Q: What does AM05 give for AgAs2CoPd2 (P-4m2, tetragonal) (constrained to the RhCoPd2As2 lattice)?
A: The net magnetization is 0.15 μB/atom.

Task: estimate the DFT-PBEsol result for Bi2GaIn (P3m1, trigonal) (constrained to the InGaSb2 lattice).
Answer: theoretical E_gap 0.00 eV